| crystal | space group | case | theory | remark | result |
|---|---|---|---|---|---|
| monoclinic zinc diphosphide | - | point defect Ge_P, site 4e at 0.08 0.74 0.89 | r2SCAN with HSE06 band edges | further charges may be stable | zero phonon line (hole capture at charge -1) 0.97 eV; relaxation energy (hole capture at charge -1) 0.14 eV; mean phonon energy (hole capture at charge -1) 30 meV; lower bound on the Huang Rhys factor (hole capture at charge -1) 4.8; classical barrier to nonradiative capture (hole capture at charge -1) 1.21 eV; emission peak if radiative (hole capture at charge -1) 0.83 eV |
| wurtzite beryllium oxide | #186 | F_O–Va_Be complex | HSE06 | another spin is within 0.1 eV | net spin moment (charge +2) 1 μB; net spin moment (charge +1) 2 μB |
| MoAs2O7 | #14 | - | HSE06 | - | computed layer band gap 4.22 eV |
| Cu2MgIn2S5 | #8 | (20-1) face, top layer half a plane of Cu, then S, from the bulk band edges | HSE06 | - | electron affinity 5.23 eV |
| CsUO2(SeO3)Cl | #14 | (011) face, top layer Cl, then O | r2SCAN | - | filled surface states above valence top 0.24 eV; tensile surface stress averaged over directions 0.0 N/m |
| GaAlN2 | #156 | (10-11) face, top layer Ga, then N and, on the other side, top layer Al, then N | r2SCAN | - | mean surface energy 3.32 J/m²; mean tensile surface stress averaged over directions -0.1 N/m |
| CdGaPS | #160 | point defect H_i, in the growth that favours it most | r2SCAN with HSE06 band edges | - | formation energy with Fermi level in mid gap 1.44 eV |
| HfZrC (23.3% Hf) | #225 | randomly mixed alloy | r2SCAN | - | mixing energy 2.3 meV/atom; interaction parameter 0.026 eV per shared site; density 7.93 g/cm³; volume above Vegard's law 0.0 % |